Simulation summary

Compound	Space group	System	Functional	Result
Rb2CaCl2I2	I4/mmm	+2% biaxial strain in the (001) plane, other dimensions held	r²SCAN	calculated lowest direct bandgap 4.721 eV
BeZn3S4	R3m	+1.6% uniaxial strain along [1-100]	HSE06	calculated lowest direct bandgap 3.761 eV
Sc2RuNi	Fm-3m	-	PET-OMat-S (machine-learned potential)	bulk modulus B0 123 GPa
Hf4PdZn	Cmmm	-	PBEsol+DMFT	maximum long-time d-shell magnetic moment in the paramagnetic phase 0.000 μB; maximum short-time (τ = 0) d-shell moment 0.781 μB; quasiparticle mass enhancement 1.002
HfTiN	P3m1	-	MS2	density of states within about 0.2 eV of the Fermi energy 0.894 states/eV per atom; Fermi-surface average of vF 2.550 10⁵ m/s
potassium hexafluoroarsenate	R-3	-3% uniaxial strain along [0001]	HSE06	calculated bandgap 8.18 eV
ordered AlAs0.5Sb0.5	R3m	-	PBEsol	electron band mass 0.10 mₑ
Na3Ag2AuC6	C2/m	-	vdW-DF2	hole effective mass (harmonic mean over directions) 1.051 mₑ; energy of mixing ΔE_mix (reference states: NaAgC2 and NaAuC2, both in space group P4/mmm) -2.633 meV/atom